## beta-Ga₂O₃, substitutional Hf impurity at the Ga site neighboring a substitutional Fe impurity at the Ga site, charge +1, spin 5/2, on the Ga site with 6 O at a mean 2.00 Å and the Ga site with 6 O at a mean 2.00 Å, about C1 symmetry, nucleus: Fe with 6 O at 1.92 to 2.18 Å, part of the defect and with the most spin
DD-PBE0 on HSE06 geometries results
remark: transition-metal guests' couplings missed their lab check; the orbital term is left out, and may be large
⁵⁷Fe Fermi contact coupling: -21.2 MHz
axial component T of the ⁵⁷Fe hyperfine tensor (A∥ = a_iso + 2T): 0.08 MHz

## Si, Fe interstitial defect neighboring Au at a substitutional site, charge 0, spin 3/2, about Cs symmetry, nucleus: Fe with 9 Si at 2.40 to 2.91 Å and 1 Au at 2.56 Å, part of the defect and with the most spin
DD-PBE0 on HSE06 geometries results
remark: transition-metal guests' couplings missed their lab check; the orbital term is left out, and may be large
⁵⁷Fe Fermi contact coupling: -4.02 MHz
axial component T of the ⁵⁷Fe hyperfine tensor (A∥ = a_iso + 2T): 1.60 MHz

## GaN, substitutional Ge impurity at the Ga site neighboring a substitutional Fe impurity at the Ga site, charge +1, spin 5/2, about Cs symmetry, nucleus: Fe with 4 N at 1.95 to 2.01 Å, part of the defect and with the most spin
r2SCAN on HSE06 geometries results
remark: transition-metal guests' couplings missed their lab check; the orbital term is left out, and may be large
⁵⁷Fe Fermi contact coupling: -10.8 MHz
axial component T of the ⁵⁷Fe hyperfine tensor (A∥ = a_iso + 2T): 0.08 MHz